Simulation summary

With MS0, we obtain for Sn_Sb (site 6 of 6) in Sb6 Se2 Te7 (P1) (1 out of 12) (remark: doubtful: it includes the strain energy of another functional's geometry) a substitution energy E_sub of -0.13 eV.
Calculations on Al3 Cu1 Ti2 (P63/mmc) with r2SCAN meta-GGA (remark: doubtful) yield a C44 of 88.62 GPa, a Γ-point frequency of the computational cell's topmost phonon branch of 525.2 cm-1, a VRH Poisson's ratio of 0.202, a polycrystalline P-wave velocity of 7.580 km s⁻¹, a S-wave velocity of the polycrystalline material of 4.634 km s⁻¹ and a Debye temperature derived from elastic moduli of 616.4 K.
Calculations on Pt_Rh in Rh1 Sn1 Zr6 (Pm-3) (1 out of 4) with r2SCAN meta-GGA yield an electronic DOS in a window of about ±0.4 eV centered on the Fermi energy of 1.043 states/eV per atom.
With WC, we obtain for Cd2 Li2 Ti1 (P4/m) (remark: doubtful: it includes the strain energy of another functional's geometry) a formation energy of -0.03 eV per atom.